DFT results

[r2SCAN] ReMoO6 (Cmmm): formation energy = -1.86 eV per atom
[PBE] HfNbCSi (R3m) (remark: doubtful: it includes the strain energy of another functional's geometry): formation energy = -0.57 eV per atom